Hf4RhAg [P4/mmm] was studied in DFT-r2SCAN, where its reflectance dip wavelength equals 670 nm and its reflectance at the dip equals 49 %.